Simulation summary

MACE-MPA-0 (machine-learned potential) predicts that La₉Co₂NiBi₃ (P3̄m1) has a volume of 30 Å³ per atom.
PET-OMat-S (machine-learned potential) gives Ca₂RhAl₃ (P6₃/mmc) a volume of 20 Å³ per atom.
PBEsol predicts that Cd₃HgSSe₃ (Amm2) has a volume of 27 Å³ per atom.
PBEsol gives AuAsTe (C2/m) a volume of 24 Å³ per atom.
PBEsol predicts that Ta₃Te₄ (P6₃/m) has a volume of 25 Å³ per atom.
PBEsol gives L21 MnFe₂Ge a volume of 11 Å³ per atom.
PBEsol gives Zn5S3Se2 (Imm2) a volume of 20 Å³ per atom.
r²SCAN+rVV10 gives Hf2Ni3 (Cmce) a volume of 15 Å³ per atom.
MACE-MPA-0 (machine-learned potential) gives Hf₃Nb₃SnSi (R3̄) a volume of 19 Å³ per atom.
OFR2 gives Nb₆FeRu (Pm3̄) a volume of 16 Å³ per atom.
r²SCAN+D3(BJ)-ATM gives Sc₃Ir₂Zn (P4/mmm) a volume of 17 Å³ per atom.
MACE-MPA-0 (machine-learned potential) gives BaSrZrMnO₆ (F4̄3m) (remark: not the ground state) a volume of 13 Å³ per atom.